First-principles data

clean ruthenium (0001) surface, bis(ethylcyclopentadienyl)ruthenium adsorbed on a full inhibitor layer of pentanenitrile (bound by BuCN → C5H8N* + ½ H2; 2.5 per nm²), less one molecule per cell,, 1.57 nm² supercell by r2SCAN+rVV10 => minimum adsorbate–surface Ru–Ru distance 2.56 angstrom, nearest-neighbour distance from the molecule's Ru to inhibitor N 2.02 angstrom, elevation of the precursor's Ru above the highest non-hydrogen atom of the undisturbed layer -0.7 angstrom, Bader charge of the adsorbate 0.16 e